DFT results

Within phonons at Γ and the response to a field (r2SCAN+rVV10), orthorhombic K₂Ni₃Se₄ in Fddd, #70 is found to have a static permittivity, as AMSET was given it of 10.4 and a polar phonon's effective energy of 15 meV.

Within phonons at Γ and the response to a field (r2SCAN+rVV10), Sr4SbI5 in C2/m is found to have a static permittivity, as AMSET was given it of 7.1 and a polar phonon's effective energy of 17 meV.

Within phonons at Γ and the response to a field (r2SCAN+rVV10), hexagonal CaAl₂P₂ in P6₃/mmc, #194 is found to have a static permittivity, as AMSET was given it of 13.7 and a polar phonon's effective energy of 45 meV.

In3GaN4 in Cm was studied in phonons at Γ and the response to a field (r2SCAN), where its static permittivity, as AMSET was given it equals 13.5 and its polar phonon's effective energy equals 73 meV.